Within a mean-field microkinetic model on optB88-vdW//rev-vdW-DF2 (worse than guessing on published processes), Mo deposition on an Mo(110) substrate by thermal ALD with sequential exposures to MoOCl4 and then SiH(CH3)3 (doses: 10 Pa for 2 s then 100 Pa for 10 s, with 5 s purges) (remark: this model missed its lab check; some by-products' volatility is assumed; saturation is unsure, as dense layers rebuild the surface; no growth of Mo, with solid C favoured; that may be false, as this functional puts deposition too far uphill) is found to have a net Mo loading per cycle at T = 100 °C of 0.00 atoms/nm², a net Mo loading per cycle at T = 200 °C of 0.00 atoms/nm² and a net Mo loading per cycle at T = 300 °C of 0.00 atoms/nm².